Simulation summary

Ca3Mg2Ga4 (space group C2/m), neutral vacant calcium site (11-fold site), 27-atom cell / DFT-HSE06 / mean density of states in a window of roughly ±0.4 eV centred on EF 0.354 states/eV per atom
infinite-layer SrCuO2 (space group P4/mmm), lead-on-strontium substitution, 1 in 8 / r2SCAN-L / mean density of states in a window of roughly ±0.4 eV centred on EF 0.224 states/eV per atom
Ba4ZnCuH12 (space group Cmmm) / DFT-r2SCAN / theoretical density 4.706 g/cc / mean nearest-neighbor separation 2.127 Å / unit-cell edge length a 5.736 Å / lattice constant b 14.81 Å / cell parameter along the c axis 5.736 Å / average distance from Cu to its 2 nearest neighbors 1.577 Å
SrAgIn2 (space group Cmcm), neutral silver-on-indium antisite defect, 32-atom cell, from the pure elements / optB88-vdW (remark: doubtful: it includes the strain energy of another functional's geometry) / energy of formation 0.28 eV
AgRhF5 (space group C2/c) / DFT-HSE06 / mean density of states in a window of roughly ±0.4 eV centred on EF 0.106 states/eV per atom / degree of spin polarisation around EF -95.40 % / highest spin magnetic moment among all atomic sites 0.574 μB
Hf2Zr3N4(10-11) surface (space group P-3m1), 5.4 Å film / DFT-r2SCAN / surface formation energy 2.24 J/m^2
ZnSbI (space group Cmcm), neutral interstitial zinc, 30-atom cell, from the pure elements / r2SCAN+D4 / energy of formation 1.57 eV
Cd7Se5Te2 (space group R3m), indium-on-cadmium substitution (site 7 of 7), 1 in 21 / MACE-MPA-0 (machine-learned potential) / substitution energy E_sub 0.61 eV
TlPbBr3 (space group Cmcm), sulfur-on-bromine substitution (2-fold site), 1 in 18 / r2SCAN+rVV10 / total magnetization of the cell 1 μB / highest spin magnetic moment among all atomic sites 0.293 μB
ordered In0.4Ga0.4Al0.2As (space group I-4m2) / DFT-PBEsol / computed minimum direct band gap 0.245 eV
Y10In3Te3 (space group P-62m), neutral tellurium-on-yttrium antisite defect (next to 3 In, 2 Te and 10 Y), 32-atom cell, from the pure elements / DFT-HSE06 (remark: doubtful: it includes the strain energy of another functional's geometry) / energy of formation 1.05 eV
KNdS2 (space group R-3m) / DFT-HSE06 / magnetic moment per atom 0.75 μ_B/atom
delta-Ni2Si, platinum-on-nickel substitution (site 1 of 2), 1 in 16 / MACE-MPA-0 (machine-learned potential) / substitution energy E_sub 0.13 eV
TiAl7 (space group P2/m) / rev-vdW-DF2 / mean density of states in a window of roughly ±0.4 eV centred on EF 0.477 states/eV per atom
Mn2Zn5Ga (space group Pbam), neutral vacant zinc site (site 3 of 3), 32-atom cell / PBEsol+DMFT / largest screened d-shell local moment in the paramagnetic phase 2.751 μB / largest instantaneous d-shell magnetic moment 3.057 μB
Y2GaSnGe (space group P2_1/m), neutral vacant gallium site, 30-atom cell / DFT-PBEsol / mean density of states in a window of roughly ±0.4 eV centred on EF 0.548 states/eV per atom